Computed values

Formula	Space group	System	Theory	Relative coherence contribution to the lattice thermal conductivity at room temperature (BTE, machine-learned potential) [%]	Four-phonon scattering fraction for heat-carrying phonons at room temperature (BTE, MLIP) [%]	Phonon MFP at 50% of cumulative κ_L at room temperature from the Boltzmann transport equation with an MLIP [nm]	κ_L along a at room temperature (MLIP, BTE) [W/mK]	κ_ph,b (300 K, MLIP + BTE) [W/mK]	Lattice thermal conductivity κ_L in the c direction at room temperature from the phonon BTE with a machine learning interatomic potential [W/mK]	expt.
wurtzite AlN	P63mc	temperature: 300	Boltzmann equation in PET-MAD, on a structure that the potential relaxed and DFT didn't	0.06	2.1	196.2	286.62	286.62	280.54	thermal conductivity 2.85 W/(cm K) (2H), thermal conductivity 2.5 W/(cm K), or 250 W/(m K) (wurtzite, single crystal, 300 K)
ThSrAsP	I4₁md, No. 109	temperature: 300, grain: 50	Boltzmann equation in PET-MAD, on a structure that the potential relaxed and DFT didn't	3.02	9.5	36.5	7.25	7.25	4.12	-
ZnTeO₄	Cmmm, No. 65	temperature: 300	Boltzmann equation in PET-MAD, on a structure that the potential relaxed and DFT didn't	1.97	17.5	39.3	14.72	4.88	22.82	-
Ga₅KTe₈	P2, No. 3	temperature: 300	Boltzmann equation in PET-MAD, on a structure that the potential relaxed and DFT didn't	6.98	9.0	19.7	1.87	1.90	0.41	-
SnNi₂VLuGe	P-4m2, No. 115	temperature: 300	Boltzmann equation in PET-MAD, on a structure that the potential relaxed and DFT didn't	1.34	2.7	34.7	9.11	9.11	6.98	-
Al₄GaN₅	R3m, No. 160	temperature: 300, grain: 20	Boltzmann equation in PET-MAD, on a structure that the potential relaxed and DFT didn't	0.00	2.0	138.8	166.86	166.86	64.85	-
In₂AgCsTe₄	C2/c, No. 15	temperature: 300	Boltzmann equation in PET-MAD, on a structure that the potential relaxed and DFT didn't	41.54	17.8	22.6	0.41	0.35	0.22	-
Be₄TeSe₃	P-43m, No. 215	temperature: 300, grain: 20	Boltzmann equation in PET-MAD, on a structure that the potential relaxed and DFT didn't	0.43	7.5	148.8	49.03	49.03	49.03	-
TaZrSiBO₈	I-4m2, No. 119	temperature: 300	Boltzmann equation in PET-MAD, on a structure that the potential relaxed and DFT didn't	2.00	4.0	68.5	12.85	12.85	16.08	-
Sr₂CsI₅	Cmcm, No. 63	temperature: 300	Boltzmann equation in PET-MAD, on a structure that the potential relaxed and DFT didn't	22.40	17.8	5.3	0.59	0.16	0.36	-
Al₃Ga₃SrBa₃O₁₂Te	R3, No. 146	temperature: 300	Boltzmann equation in PET-MAD, on a structure that the potential relaxed and DFT didn't	26.48	5.9	14.9	1.20	1.20	1.59	-
Pt₄Cu₂SiB₂S₁₀	C222, No. 21	temperature: 300	Boltzmann equation in PET-MAD, on a structure that the potential relaxed and DFT didn't	1.28	6.2	149.6	13.28	7.39	16.13	-
CuIn2PS2	Cmc21	temperature: 300	Boltzmann equation in PET-MAD, on a structure that the potential relaxed and DFT didn't	2.14	15.9	149.5	6.23	4.97	7.13	-
MgLaIO₆	P-31c, No. 163	temperature: 300	Boltzmann equation in PET-MAD, on a structure that the potential relaxed and DFT didn't	5.04	7.5	32.8	7.43	7.43	5.96	-
CuCs₃GeTe₄	P2₁2₁2₁, No. 19	temperature: 300	Boltzmann equation in PET-MAD, on a structure that the potential relaxed and DFT didn't	46.75	11.3	9.1	0.24	0.25	0.26	-
Mn2ClF3	P4/m	temperature: 300	Boltzmann equation in PET-OMat, on a structure that the potential relaxed and DFT didn't	14.06	10.3	14.1	1.44	1.44	5.10	-
RhRu₃Sb₉Te₃	R3, No. 146	temperature: 300, grain: 50	Boltzmann equation in PET-MAD, on a structure that the potential relaxed and DFT didn't	1.18	3.2	205.3	10.74	10.74	11.45	-
Pt₂FeAgO₆	C2/m, No. 12	temperature: 300	Boltzmann equation in PET-OMat, on a structure that the potential relaxed and DFT didn't	0.62	8.0	83.4	26.36	27.59	8.08	-
bixbyite Al2O3	Ia-3	temperature: 300, grain: 20	Boltzmann equation in PET-MAD, on a structure that the potential relaxed and DFT didn't	9.43	2.4	51.4	18.09	18.09	18.09	Al2O3 (corundum, R-3c): thermal conductivity 0.3 W/(cm K) (in the basal plane, 298 K), thermal conductivity 34.9 W/(m K) (along c, 298 K)
Sn₂CuPtHfSc	R3m, No. 160	temperature: 300	Boltzmann equation in PET-MAD, on a structure that the potential relaxed and DFT didn't	1.47	3.9	52.3	7.50	7.50	4.18	-
α-GeTe	-	temperature: 300	Boltzmann equation in PET-MAD, on a structure that the potential relaxed and DFT didn't	1.00	18.0	15.5	4.96	4.96	2.69	thermal conductivity 8 W/(m K) (300 K)
AlLaTeO₆	P-6c2, No. 188	temperature: 300	Boltzmann equation in PET-MAD, on a structure that the potential relaxed and DFT didn't	2.29	2.8	35.9	9.78	9.78	9.31	-
MgLa₂SiO₆	R-3, No. 148	temperature: 300, grain: 20	Boltzmann equation in PET-MAD, on a structure that the potential relaxed and DFT didn't	7.92	8.2	5.9	5.41	5.41	6.42	-
SnPtO₄	C2/m, No. 12	temperature: 300	Boltzmann equation in PET-MAD, on a structure that the potential relaxed and DFT didn't	0.00	6.0	134.5	10.29	53.92	17.26	-
TiGe₂O₆	P-31m, No. 162	temperature: 300	Boltzmann equation in PET-MAD, on a structure that the potential relaxed and DFT didn't	5.08	3.3	21.9	11.89	11.89	11.38	-
ZnCN2	I-4m2	temperature: 300	Boltzmann equation in PET-MAD, on a structure that the potential relaxed and DFT didn't	5.83	36.0	14.9	9.29	9.29	5.35	-
MgTeO4	Cmmm	temperature: 300	Boltzmann equation in PET-MAD, on a structure that the potential relaxed and DFT didn't	0.64	6.2	69.6	11.31	29.76	47.04	-
MgB₂C₂	Cmce, No. 64	temperature: 300	Boltzmann equation in PET-MAD, on a structure that the potential relaxed and DFT didn't	8.90	4.9	13.9	23.75	20.66	9.14	-
RbBeAlAsP	Imm2	temperature: 300	Boltzmann equation in PET-MAD, on a structure that the potential relaxed and DFT didn't	2.31	14.6	14.4	4.09	4.75	1.52	-
AlGaO₃	R-3, No. 148	temperature: 300	Boltzmann equation in PET-MAD, on a structure that the potential relaxed and DFT didn't	3.16	4.5	50.8	14.18	14.18	16.64	-
GaLi₃Cs₂O₄	Ibam, No. 72	temperature: 300	Boltzmann equation in PET-MAD, on a structure that the potential relaxed and DFT didn't	12.90	17.9	12.4	6.21	4.92	1.99	-
GaN	F-43m, No. 216	temperature: 300, grain: 20	Boltzmann equation in PET-MAD, on a structure that the potential relaxed and DFT didn't	1.00	6.9	264.4	219.97	219.97	219.97	GaN (P63mc): thermal conductivity 2 W/(cm K), or 200 W/(m K) (single crystal, 1e+18 carriers per cm³, in the basal plane, 298 K, n-type, laser flash); GaN (wurtzite, P63mc): thermal conductivity 225 W/(m K) (along c, low defect density, natural isotopes)